Calculated properties

[AM05] Mg12PtIn3 (space group P4/mmm): electronic DOS in a window of about ±0.4 eV centered on the Fermi energy = 0.421 states/eV per atom
[HSE] tetragonal CaZn2GaSi (space group No. 119), Cd-on-Ga substitution, 1 in 5: substitution energy E_sub = 0.4 eV